First-principles data

Calculations on C$_{10}$H$_8$Br$_2$F$_2$N$_2$Pd (space group P$\bar{1}$) (at p = 1 GPa) with rev-vdW-DF2 (remark: doubtful) yield a hole effective mass (harmonic mean over directions) of 2.571 m₀.
Calculations on ordered Mg$_{0.375}$Cd$_{0.25}$Zn$_{0.375}$O (space group Cm) (at p = 12 GPa) with GLLB-SC yield a hole effective mass (harmonic mean over directions) of 1.518 m₀.